DFT results

| Formula | Symmetry | System | Theory | Remark | Vacuum work function [eV] |
|---|---|---|---|---|---|
| ordered Zr0.5Ti0.5Se2 | P2/m, #10 | 2D sheet, 1 ML | LDA | doubtful | 5.54 |